According to PBE+D3(BJ), MoSTe (P63mc, hexagonal) has an enthalpy of formation of -0.6 eV atom⁻¹.
According to PET-OMat-S (machine-learned potential), hafnium tantalum silicide (HfTa2Si6) (C222, orthorhombic) has an enthalpy of formation of -0.5 eV atom⁻¹.
According to PET-OMat-S (machine-learned potential), Ta5WNb2C6 (Pm) has an enthalpy of formation of -0.5 eV atom⁻¹.
At the PBE level, SnTiBiNaO6 (R3, rhombohedral) (remark: doubtful: it includes the strain energy of another functional's geometry) shows an enthalpy of formation of -1.9 eV atom⁻¹.
According to PET-MAD-S 1.6 (machine-learned potential), NbW2Mo2 intermetallic (I4mm, tetragonal) has an enthalpy of formation of 0.0 eV atom⁻¹.
At the PBEsol level, SnCs2Br2I4 (Imm2, orthorhombic) shows an enthalpy of formation of -1.2 eV atom⁻¹.
At the LDA level, Co2Cu (P-3m1) (remark: doubtful: it includes the strain energy of another functional's geometry) shows an enthalpy of formation of 0.1 eV atom⁻¹.
At the PBE+D3(BJ) level, ordered Hf0.75Zr0.25Se0.75S0.25Te (Cm, monoclinic) shows an enthalpy of formation of -1.1 eV atom⁻¹.
According to LDA, Ga5InAsP2Sb3 (Cm, monoclinic) (remark: doubtful: it includes the strain energy of another functional's geometry) has an enthalpy of formation of -0.2 eV atom⁻¹.
According to r²SCAN+D3(BJ), an isolated sheet of alpha-SnO (P4/nmm, tetragonal) (1 layer) (remark: doubtful: it includes the strain energy of another functional's geometry) has an enthalpy of formation of -1.4 eV atom⁻¹.
At the optB86b-vdW level, tantalum niobium carbide (Ta5NbC6) (P2/m, monoclinic) (remark: doubtful: it includes the strain energy of another functional's geometry) shows an enthalpy of formation of -0.7 eV atom⁻¹.
At the PBE level, YOH (P4/nmm, tetragonal) shows an enthalpy of formation of -2.3 eV atom⁻¹.
According to PBEsol, ordered Sr0.5Ca0.5S0.5Te0.5 (R3m, rhombohedral) (remark: doubtful: it includes the strain energy of another functional's geometry) has an enthalpy of formation of -1.9 eV atom⁻¹.
At the PET-OMAD-S (machine-learned potential) level, CdP2 (I4122) shows an enthalpy of formation of -0.1 eV atom⁻¹.
At the r2SCAN level, Ga2HfMoO8 (Cm) shows an enthalpy of formation of -2.5 eV atom⁻¹.
At the PET-OMat-S (machine-learned potential) level, an isolated sheet of ordered BiSbSe1.5Te1.5 (Cm, monoclinic) (1 layer) (remark: doubtful: it includes the strain energy of another functional's geometry) shows an enthalpy of formation of -0.2 eV atom⁻¹.
According to PBEsol, aluminum tantalum oxide (AlTaO4) (Cmc21, orthorhombic) has an enthalpy of formation of -2.8 eV atom⁻¹.
At the PBE level, indium aluminum oxide (InAlO3) (Cm, monoclinic) shows an enthalpy of formation of -2.1 eV atom⁻¹.
According to r2SCAN, CaCu5-type Ni5La (P6/mmm, hexagonal) (remark: doubtful: it includes the strain energy of another functional's geometry) has an enthalpy of formation of -0.2 eV atom⁻¹. Experiment gives it a formation enthalpy of -159 kJ/mol (298 K, aluminium solution calorimetry).
According to MACE-MPA-0 (machine-learned potential), tin copper oxide (SnCuO2) (P4mm, tetragonal) (remark: doubtful: it includes the strain energy of another functional's geometry) has an enthalpy of formation of -0.9 eV atom⁻¹.
According to PBE, GeSi2N4 (Pm, monoclinic) (remark: doubtful: it includes the strain energy of another functional's geometry) has an enthalpy of formation of -0.7 eV atom⁻¹.
According to r2SCAN, lithium lanthanum cadmium phosphide (LiLaCdP2) (Pmmm, orthorhombic) has an enthalpy of formation of -0.9 eV atom⁻¹.
At the r2SCAN level, Zr3Hf2CN4 (R-3m, rhombohedral) shows an enthalpy of formation of -1.9 eV atom⁻¹.
At the PBE level, yttrium scandium nitride (YSc2N3) (P-3m1, trigonal) (remark: doubtful: it includes the strain energy of another functional's geometry) shows an enthalpy of formation of -1.9 eV atom⁻¹.